Simulation summary

1. the reaction N2H4* → NH2NH* + H* on Mo(110) precovered with 7.1 F per nm², 1.12 nm² cell: r²SCAN+rVV10//rev-vdW-DF2 (remark: not checked against measurements; the layer rearranges into a higher form than its reference, and a lower one may exist) reaction energy for separately adsorbed reactants and products -0.77 eV
2. amorphous SiO2 with 4.1 OH/nm², reaction [C4H12NSi]* + Mo(PhEt)2 → [C4H12NSi]Mo(PhEt)* + PhEt (Mo(PhEt)2 = bis(ethylbenzene)molybdenum) at a full inhibitor layer of bis(dimethylamino)dimethylsilane (bound by SiMe2(NMe2)2 + H* → SiC4H12N* + C2H7N; 2.1 per nm²), less one molecule per cell,, A = 1.45 nm², P = 10 Pa: transition-state theory on ωB97M-V//r²SCAN+rVV10 (remark: not checked against measurements; a lower path may exist; from a constrained structure, not a true saddle; one patch of a glass that a learned potential made; the reference layer relaxed to a lower form; the slab has a lower form; with estimated vibrations) lg(k/s⁻¹) for the reaction starting from the adsorbed state, 250 °C -12.9
3. pristine Ru(0001), reaction Hf(OtBu)4 → C16H35HfO4* + H* (by C-H scission; Hf(OtBu)4 = tetrakis(tert-butoxo)hafnium) at a full inhibitor layer of (dimethylamino)trimethylsilane (bound by SiMe3(NMe2) → SiC5H14N* + ½ H2; 1.9 per nm²), less one molecule per cell,, cell footprint 1.57 nm²: optB88-vdW//r²SCAN+rVV10 (remark: not checked against measurements; an unconfirmed saddle; the inhibitors move aside, over an unknown barrier) apparent barrier (transition state vs. separated reactants) -0.74 eV, reaction barrier from the adsorbed state 0.76 eV, change in transition-state energy due to the inhibitor (inhibited − uninhibited, most favorable site on each) 0.97 eV
4. a free-standing (100) film of 6 cation layers cut from antipolar orthorhombic (Pbca) HfO2, indexed on a 10.0 × 5.2 × 5.0 Å cell, with 4 H2O taken up on each face per 26 Å² cell: r²SCAN+rVV10 (remark: not checked against measurements) effective CN in cation plane 1, numbered from the surface inward and averaged over both faces 6.8, effective CN in cation plane 2, numbered from the surface inward and averaged over both faces 6.9, effective CN in cation plane 3, numbered from the surface inward and averaged over both faces 6.9
5. isolated neutral F–Se diatomic system, lowest-energy electronic solution found: scalar-relativistic r²SCAN HOMO energy at 0.15 Å -3.83 eV, HOMO energy at 0.2 Å -3.69 eV, HOMO energy at 0.25 Å -2.62 eV, HOMO energy at 0.3 Å -2.80 eV, HOMO energy at 0.35 Å -3.49 eV, HOMO energy at 0.4 Å -4.54 eV
6. aluminum nitride AlN, Hg_Al, spin state with total moment 1 μB for defect charge 0 and 0 μB for defect charge -1: HISS (remark: such values missed their lab check) Franck–Condon shift dFC in charge state 0, from the geometry of charge state -1 0.65 eV, Huang-Rhys parameter for charge state 0, from the relaxed geometry of charge state -1 19, effective harmonic phonon energy of the q = 0 potential energy curve in the 0/-1 configuration coordinate diagram 26 meV, Franck–Condon shift dFC in charge state -1, from the geometry of charge state 0 0.71 eV, Huang-Rhys parameter for charge state -1, from the relaxed geometry of charge state 0 20, effective harmonic phonon energy of the q = -1 potential energy curve in the 0/-1 configuration coordinate diagram 28 meV
7. electron-impact cracking of SiF2ClBr gas to SiF2Cl⁺ + Br + 2e⁻: r²SCAN-D4//ωB97X-D3(BJ) (remark: not checked against measurements) reaction threshold energy from thermochemistry at 0 K 12.76 eV
8. hydroxylated monoclinic ZrO2(-111), with 2.3 terminal OH, 2.3 bridging OH and 2.3 H2O per nm², etch step *Zr + *OH + HBr(g) → *Zr-Br + H2O(g) (HBr turning OH into H2O), computational cell spanning 1.33 nm² in the surface plane: rev-vdW-DF2//r²SCAN+rVV10 (remark: not checked against measurements; no saddle was found) overall activation barrier including desorption (largest uphill energy difference from any state to a later one) 1.05 eV
9. gaseous SbH2(OiPr)⁻, doublet, anion of: dihydrido(isopropoxo)antimony: ωB97X-D3(BJ) min. Sb-H distance (centre to ligand) 1.721 Å, longest centre–ligand distance r_max(Sb–H) 1.807 Å, internuclear separation R(Sb–O) 2.252 Å, H–Sb–H valence angle 85 °, smallest H–Sb–O bond angle 81 °, maximum H-Sb-O angle 140 °
10. non-crystalline In–Ga–Zn oxide with [In]:[Ga]:[Zn] = 2:1:2, O atom (neighbours Zn at 2.00 Å (which has 4 O), Zn at 2.02 Å (4 O), In at 2.18 Å (5 O), In at 2.25 Å (6 O); 2.7 Å from the defect) at an O vacancy (charge 0; the missing O was bonded to 2 Ga and 1 Zn; nearest metals Ga at 1.4 Å, Ga at 1.7 Å, Zn at 2.0 Å, Zn at 3.0 Å and In at 3.2 Å): r²SCAN with half a core hole (remark: such values missed their lab check; a learned potential made the glass) oxygen K-edge absorption threshold shift ΔE relative to the same atom in the absence of the defect -0.01 eV, centre-of-gravity shift of the O K-edge absorption spectrum with respect to the same atom in the defect-free cell -0.14 eV
11. B2CLaNi2 [I4/mmm], relaxed using the r2SCAN functional: r²SCAN+SOC vF (Fermi-surface average) 5.24 ×10⁵ m/s
12. perovskite BaTiO3 with 1 Ti replaced by Y and 1 O by F in a supercell of 8 formula units, lowest-energy config. found, stress = 0, SG P1, pseudocubic a ≤ b ≤ c, single domain, 0 K, const. strain: PBEsol (remark: the same calculation in r2SCAN+rVV10 missed its lab check; the cell is polar, so this may be a frozen ferroelectric's response) isotropic average of the static dielectric tensor 34.3, static relative permittivity along the a axis 36.6, b-axis static dielectric constant 31.8, total (ionic + electronic) dielectric constant in the c direction 34.6
13. gaseous Si(CF3)F⁻, doublet, anion of: fluoro(trifluoromethyl)silicon: ωB97X-D3(BJ) Hirshfeld charge on Si -0.29 e, Hirshfeld charge of the trifluoromethyl group -0.42 e, Hirshfeld charge on the terminal F atom bonded to the central Si -0.29 e, Hirshfeld spin on Si 0.82, Hirshfeld ρ_spin(CF3) 0.12, Hirshfeld spin on the terminal F bound directly to the central Si 0.06
14. non-crystalline In–Ga–Zn oxide with [In]:[Ga]:[Zn] = 1:3:6, Zn atom (bonded to 4 O; 3.17 Å from the defect) at interstitial H (charge +1; as a hydroxyl; nearest metals Zn at 2.4 Å, Zn at 2.5 Å, Zn at 2.6 Å, Zn at 2.8 Å and Zn at 2.9 Å): r2SCAN (remark: such values missed their lab check; a learned potential made the glass; includes a lasting rearrangement of the glass) ⁶⁷Zn C_Q 31.7 MHz, quadrupolar asymmetry 0.56
15. a-Al2O3 on a-InGa3Zn2O8, In atom (bonded to 6 O at 2.06 to 2.34 Å; 5.2 Å into the amorphous InGa3Zn2O8 from the interface) in a stack: HSE06 (remark: one small model of the interface) IAO atomic charge of indium in the electronic ground state 1.24 e
16. gas-phase dissociation SiF2(NHtBu) → SiF2 + NHtBu: ωB97M-V//ωB97X-D3(BJ) (remark: not checked against measurements) D_0 2.16 eV
17. RP-structured Sr3Zr2O7, (001) film at 0% biaxial strain, space group Cmc21, the ideal Ruddlesden-Popper cell's axes a ≤ b: PBEsol (remark: not checked against measurements) lattice parameter along the a axis 4.103 Å, b 4.103 Å, c 20.771 Å, formula-unit volume 174.83 Å^3, average M–X–M angle between connected octahedra 156.6 °
18. amorphous InGaZnO4 (cooled at 3 K/ps), Ga atom (bonded to 4 O at 1.84 to 1.86 Å), defect-free, quenched sample 1: HSE06 on r²SCAN geometries (remark: such values missed their lab check; a learned potential made the glass) ⁷¹Ga quadrupole coupling C_Q (eQV_zz/h) 18.9 MHz
19. wet-etch step in which HF in water breaks the Ge-Sn bond of the GeSn cluster model Ge(OH)3-SnH3, associative pathway, 3 additional explicit waters, etchant concentration 1 mol/L: ωB97M-V/C-PCM//B3LYP-D4 (remark: this method missed its lab check) ΔG of the reactant complex vs. separated reactants (25 °C) 23.8 kJ mol⁻¹, Gibbs free energy of the first transition state (Ge-F bond formation) relative to the separated reactants at 25 °C 57.2 kJ mol⁻¹, G_rel of the 1st intermediate (adduct, T = 25 °C, referenced to separated reactants) 41.5 kJ mol⁻¹, relative free energy of the bond-cleaved second intermediate bearing a new group on its center (25 °C, sum of isolated reactants set to zero) 127.2 kJ mol⁻¹, Gibbs energy ΔG of transition state 3 (hydrogen transfer step) with respect to infinitely separated reactants at 25 °C 132.6 kJ mol⁻¹, ΔG of the product complex vs. separated reactants (25 °C) 30.0 kJ mol⁻¹
20. interstitial O atom near the interface of Al2O3 with GaN(0001), 3.1 Å into the amorphous Al2O3 from interface 1, the Ga face, (0001), of GaN against Al2O3, bonded to 2 Al + 1 O at charge 0, bonded to 3 Al at charge -2, Fermi level at the VBM of GaN, against O2 molecules: HISS (remark: one site in one model; not checked against measurements) formation energy of the 0 charge state 0.83 eV, formation energy of the -1 charge state 2.62 eV, formation energy of the -2 charge state 3.64 eV
21. ZrCl4 on mono-H-terminated Si(100)-(2×1), both dimer atoms carrying one H each, non-dissociative adsorption, θ = 0.85 nm⁻²: RPBE-D3//r²SCAN+rVV10 (remark: not checked against measurements) Ead (negative values indicate attraction to the surface) -0.44 eV
22. cesium silver gold chloride Cs2AgAuCl6 [Fm-3m], relaxed using the r2SCAN functional: LAK + Boltzmann transport with a constant mean free path (remark: not checked against measurements; without dispersion, so weakly bound layers or chains may lie too far apart) [ρ(B) − ρ(0)]/ρ(0) (orbital, B ⊥ J, mean of three axes, Bλ = 100 T nm) 2.3 %, [ρ(B) − ρ(0)]/ρ(0) (orbital, B ⊥ J, mean of three axes, Bλ = 1000 T nm) 46 %, three-axis-averaged longitudinal orbital magnetoresistance at Bλ = 100 T·nm 0.57 %, three-axis-averaged longitudinal orbital magnetoresistance at Bλ = 1000 T·nm 8.9 %
23. gaseous Ru(cod)(CO)2, name: dicarbonyl(1,5-cyclooctadiene)ruthenium: binary-encounter-Bethe (BEB) theory on Hartree-Fock orbitals with an ωB97M-V threshold (remark: not checked against measurements; Hartree-Fock's electronic state may differ from DFT's) total ionization cross section at an incident electron energy of 8 eV 0.145 Å², total ionization cross section at an incident electron energy of 10 eV 0.761 Å², total ionization cross section at an incident electron energy of 12 eV 2.07 Å², total ionization cross section at an incident electron energy of 15 eV 4.61 Å², total ionization cross section at an incident electron energy of 20 eV 10.1 Å², total ionization cross section at an incident electron energy of 30 eV 19.3 Å²
24. cation-codoped polar orthorhombic HfO2 containing Lu (3.12% of cation sites) and Nb (3.12% of cation sites), zero external stress, one special quasi-random Hf30LuNbO64 cell, domain-wall-free switching with interchange of the spacer and polar layers: r²SCAN+rVV10 mean distance moved by the anions relative to the cations 0.571 Å, average dynamical charge per anion along the switching path -1.95 e